Simulation summary

Crystal & Symmetry & System & Functional & Remark & Result \\
\hline
B2 cobalt aluminide & - & (001) biaxial strain, ε = -1.5% & DFT-PBEsol & - & electronic DOS in a window of about ±0.2 eV centered on the Fermi energy 0.407 states/eV per atom; ⟨v_F⟩ 2.977 10⁵ m/s; direction-averaged Drude plasma frequency 4.115 eV; free-carrier plasma energy in the ab plane 3.959 eV; Drude plasma frequency for light polarized along c 4.410 eV; direction-averaged ρλ 15.55 10⁻¹⁶ Ω m² \\
zirconium monotelluride & P-6m2 & - & WC & doubtful & electronic DOS in a window of about ±0.2 eV centered on the Fermi energy 0.170 states/eV per atom \\
IrO2 & P42/mnm & - & optB88-vdW & - & electronic DOS in a window of about ±0.2 eV centered on the Fermi energy 0.501 states/eV per atom \\
AuPd2In & P-3m1 & keeping the AuAg2In lattice & DFT (LDA) & - & electronic DOS in a window of about ±0.2 eV centered on the Fermi energy 0.505 states/eV per atom \\
rock-salt titanium carbide & Fm-3m & - & optB88-vdW & - & electronic DOS in a window of about ±0.2 eV centered on the Fermi energy 0.146 states/eV per atom; direction-averaged Drude plasma frequency 3.572 eV; direction-averaged ρλ 23.64 10⁻¹⁶ Ω m² \\
Au3Cu & Pm-3m & - & DFT-PBEsol & - & electronic DOS in a window of about ±0.2 eV centered on the Fermi energy 0.315 states/eV per atom; ⟨v_F⟩ 8.176 10⁵ m/s; direction-averaged Drude plasma frequency 6.966 eV; direction-averaged ρλ 10.83 10⁻¹⁶ Ω m² \\
InAlSi & F-43m & - & DFT (LDA) & - & electronic DOS in a window of about ±0.2 eV centered on the Fermi energy 0.219 states/eV per atom; ⟨v_F⟩ 9.819 10⁵ m/s \\
HfWTiC3 & P3m1 & keeping the HfWVC3 lattice & PW91 & - & electronic DOS in a window of about ±0.2 eV centered on the Fermi energy 0.255 states/eV per atom \\